First-principles data

PET-MAD-S 1.6 (machine-learned potential) predicts that tetragonal MgLaZnIn2 (#119) has an elastic constant C44 of 33.67 GPa, a Poisson's ratio (Hill average) of 0.304, a longitudinal speed of sound in a polycrystal of 3.958 km/s, a transverse speed of sound in a polycrystal of 2.102 km/s and an elastic Debye temperature of 241.8 K.
DFT-LDA gives cubic MgTiRuIr (#216) an elastic constant C44 of 96.46 GPa, a Poisson's ratio (Hill average) of 0.311, a longitudinal speed of sound in a polycrystal of 5.604 km/s, a transverse speed of sound in a polycrystal of 2.936 km/s and an elastic Debye temperature of 405.3 K.
DFT (PBEsol) gives tetragonal Rb2NbSeBr5 (#107) an elastic constant C44 of 7.88 GPa, a highest zone-centre vibration of the computed cell of 336.8 cm⁻¹, a Poisson's ratio (Hill average) of 0.291, a longitudinal speed of sound in a polycrystal of 2.269 km/s, a transverse speed of sound in a polycrystal of 1.231 km/s and an elastic Debye temperature of 129.4 K.
hybrid DFT (HSE06) gives trigonal Li2ZrP2 (#164) an elastic constant C44 of 54.47 GPa, a Poisson's ratio (Hill average) of 0.194, a longitudinal speed of sound in a polycrystal of 6.612 km/s, a transverse speed of sound in a polycrystal of 4.074 km/s and an elastic Debye temperature of 521.8 K.
SevenNet-0 (machine-learned potential) gives hexagonal SrNi3Si2 (#191) an elastic constant C44 of 53.08 GPa, a Poisson's ratio (Hill average) of 0.305, a longitudinal speed of sound in a polycrystal of 5.369 km/s, a transverse speed of sound in a polycrystal of 2.845 km/s and an elastic Debye temperature of 382.8 K.
PET-OMat-S (machine-learned potential) predicts that tetragonal ScZrTi2P2 (#107) has an elastic constant C44 of 96.52 GPa, a Poisson's ratio (Hill average) of 0.232, a longitudinal speed of sound in a polycrystal of 7.094 km/s, a transverse speed of sound in a polycrystal of 4.194 km/s and an elastic Debye temperature of 543.1 K.
PET-MAD-S 1.6 (machine-learned potential) gives tetragonal ordered Mg3Ga0.5Al0.5 (#123) an elastic constant C44 of 32.65 GPa, a Poisson's ratio (Hill average) of 0.242, a longitudinal speed of sound in a polycrystal of 5.689 km/s, a transverse speed of sound in a polycrystal of 3.318 km/s and an elastic Debye temperature of 401.5 K.
PET-MAD-S 1.6 (machine-learned potential) predicts that MgScIrPt (P4mm) has an elastic constant C44 of 79.39 GPa and a Poisson's ratio (Hill average) of 0.309.
DFT (PBEsol) gives cubic Cs2HgGeCl6 (#225) an elastic constant C44 of 10.77 GPa, a Poisson's ratio (Hill average) of 0.334, a longitudinal speed of sound in a polycrystal of 3.373 km/s, a transverse speed of sound in a polycrystal of 1.682 km/s and an elastic Debye temperature of 183.3 K.
DFT (r2SCAN) gives rhombohedral Cs3WO3F3 (#146) an elastic constant C44 of 14.04 GPa, a highest zone-centre vibration of the computed cell of 913.8 cm⁻¹, a Poisson's ratio (Hill average) of 0.371, a longitudinal speed of sound in a polycrystal of 2.927 km/s, a transverse speed of sound in a polycrystal of 1.327 km/s and an elastic Debye temperature of 159.8 K.
DFT (PBEsol) predicts that trigonal YSc4GaN6 (#164) has an elastic constant C44 of 113.2 GPa, a Poisson's ratio (Hill average) of 0.249, a longitudinal speed of sound in a polycrystal of 8.467 km/s, a transverse speed of sound in a polycrystal of 4.895 km/s and an elastic Debye temperature of 718.9 K.
PET-MAD-S 1.6 (machine-learned potential) gives tetragonal TiSiSb (#129) an elastic constant C44 of 99.51 GPa, a Poisson's ratio (Hill average) of 0.185, a longitudinal speed of sound in a polycrystal of 5.888 km/s, a transverse speed of sound in a polycrystal of 3.660 km/s and an elastic Debye temperature of 459.2 K.
hybrid DFT (HSE06) predicts that hexagonal YRh3Ga2 (#191) has an elastic constant C44 of 86.02 GPa, a Poisson's ratio (Hill average) of 0.269, a longitudinal speed of sound in a polycrystal of 5.614 km/s, a transverse speed of sound in a polycrystal of 3.154 km/s and an elastic Debye temperature of 407.9 K.
PET-OMat-S (machine-learned potential) predicts that tetragonal WRh6Sn (#123) has an elastic constant C44 of 124.1 GPa, a Poisson's ratio (Hill average) of 0.282, a longitudinal speed of sound in a polycrystal of 5.374 km/s, a transverse speed of sound in a polycrystal of 2.959 km/s and an elastic Debye temperature of 398.8 K.
PET-OMAD-S (machine-learned potential) gives rhombohedral CdHgSeTe (#160) an elastic constant C44 of 9.54 GPa, a Poisson's ratio (Hill average) of 0.377, a longitudinal speed of sound in a polycrystal of 2.980 km/s, a transverse speed of sound in a polycrystal of 1.323 km/s and an elastic Debye temperature of 140.9 K.
PET-MAD-S 1.6 (machine-learned potential) gives tetragonal ScSeF (#129) an elastic constant C44 of 40.87 GPa, a Poisson's ratio (Hill average) of 0.312, a longitudinal speed of sound in a polycrystal of 5.617 km/s, a transverse speed of sound in a polycrystal of 2.933 km/s and an elastic Debye temperature of 394.4 K.
PET-OMat-S (machine-learned potential) gives tetragonal ScRhZn2 (#139) an elastic constant C44 of 78.63 GPa, a Poisson's ratio (Hill average) of 0.340, a longitudinal speed of sound in a polycrystal of 4.761 km/s, a transverse speed of sound in a polycrystal of 2.344 km/s and an elastic Debye temperature of 313.4 K.
EAM (force field) predicts that hexagonal Ti2PtCuAl2 (#187) has an elastic constant C44 of 8.67 GPa, a Poisson's ratio (Hill average) of 0.403, a longitudinal speed of sound in a polycrystal of 4.125 km/s, a transverse speed of sound in a polycrystal of 1.662 km/s and an elastic Debye temperature of 222.6 K.
PET-OMat-S (machine-learned potential) gives VFeP (P63/mmc) an elastic constant C44 of 13.79 GPa, a Poisson's ratio (Hill average) of 0.434, a longitudinal speed of sound in a polycrystal of 6.254 km/s, a transverse speed of sound in a polycrystal of 2.137 km/s and an elastic Debye temperature of 322.4 K.
hybrid DFT (HSE06) gives cubic TiMnRhSn (#216) an elastic constant C44 of 133.2 GPa, a Poisson's ratio (Hill average) of 0.249, a longitudinal speed of sound in a polycrystal of 6.291 km/s, a transverse speed of sound in a polycrystal of 3.639 km/s and an elastic Debye temperature of 492.0 K.
PET-OMat-S (machine-learned potential) predicts that CaNiCu2 (R3m) has an elastic constant C44 of 14.40 GPa, a Poisson's ratio (Hill average) of 0.303, a longitudinal speed of sound in a polycrystal of 4.382 km/s, a transverse speed of sound in a polycrystal of 2.331 km/s and an elastic Debye temperature of 297.4 K.
MACE-MPA-0 (machine-learned potential) gives hexagonal KTlGe (#187) an elastic constant C44 of 7.00 GPa, a Poisson's ratio (Hill average) of 0.286, a longitudinal speed of sound in a polycrystal of 2.451 km/s, a transverse speed of sound in a polycrystal of 1.341 km/s and an elastic Debye temperature of 136.2 K.
MACE-MPA-0 (machine-learned potential) gives trigonal MgZn5O6 (#164) an elastic constant C44 of 59.01 GPa, a Poisson's ratio (Hill average) of 0.326, a longitudinal speed of sound in a polycrystal of 6.611 km/s, a transverse speed of sound in a polycrystal of 3.362 km/s and an elastic Debye temperature of 519.1 K.
PET-OMAD-S (machine-learned potential) predicts that tetragonal YCu2Si2 (#139) has an elastic constant C44 of 80.69 GPa, a Poisson's ratio (Hill average) of 0.246, a longitudinal speed of sound in a polycrystal of 5.960 km/s, a transverse speed of sound in a polycrystal of 3.457 km/s and an elastic Debye temperature of 460.5 K.
PET-OMat-S (machine-learned potential) predicts that Ba4SrTe5 (R-3m) has an elastic constant C44 of 23.11 GPa, a Poisson's ratio (Hill average) of 0.256, a longitudinal speed of sound in a polycrystal of 3.228 km/s, a transverse speed of sound in a polycrystal of 1.849 km/s and an elastic Debye temperature of 174.2 K.
PET-OMat-S (machine-learned potential) predicts that trigonal In2Ga4P3Sb3 (#156) has an elastic constant C44 of 25.94 GPa, a Poisson's ratio (Hill average) of 0.256, a Vickers hardness (empirical estimate) of 4.540 GPa, a longitudinal speed of sound in a polycrystal of 4.317 km/s, a transverse speed of sound in a polycrystal of 2.472 km/s and an elastic Debye temperature of 271.9 K.
PET-OMAD-S (machine-learned potential) gives Cu2IrGa (P4/mmm) an elastic constant C44 of 89.58 GPa, a Poisson's ratio (Hill average) of 0.334, a longitudinal speed of sound in a polycrystal of 4.763 km/s, a transverse speed of sound in a polycrystal of 2.381 km/s and an elastic Debye temperature of 341.6 K.
SevenNet-0 (machine-learned potential) gives trigonal Pd2AuIn3 (#164) an elastic constant C44 of 7.85 GPa, a Poisson's ratio (Hill average) of 0.469, a longitudinal speed of sound in a polycrystal of 3.216 km/s, a transverse speed of sound in a polycrystal of 0.776 km/s and an elastic Debye temperature of 98.89 K.
SevenNet-l3i5 (machine-learned potential) gives hexagonal Sc4InGaC2 (#187) an elastic constant C44 of 49.59 GPa, a Poisson's ratio (Hill average) of 0.270, a longitudinal speed of sound in a polycrystal of 5.740 km/s, a transverse speed of sound in a polycrystal of 3.223 km/s and an elastic Debye temperature of 406.4 K.
PET-OMat-S (machine-learned potential) gives CaCu2GaGe (I4mm) an elastic constant C44 of 19.96 GPa, a Poisson's ratio (Hill average) of 0.348, a longitudinal speed of sound in a polycrystal of 4.278 km/s, a transverse speed of sound in a polycrystal of 2.064 km/s and an elastic Debye temperature of 263.9 K.
DFT (PBEsol) gives rhombohedral ordered GaSe0.5S0.5 (#160) an elastic constant C44 of 19.27 GPa, a Poisson's ratio (Hill average) of 0.272, a longitudinal speed of sound in a polycrystal of 3.879 km/s, a transverse speed of sound in a polycrystal of 2.173 km/s and an elastic Debye temperature of 268.1 K.
PET-OMat-S (machine-learned potential) gives trigonal Ga2AlBN4 (#156) an elastic constant C44 of 98.10 GPa, a Poisson's ratio (Hill average) of 0.368, a Vickers hardness (empirical estimate) of 8.688 GPa, a longitudinal speed of sound in a polycrystal of 7.568 km/s, a transverse speed of sound in a polycrystal of 3.457 km/s and an elastic Debye temperature of 537.4 K.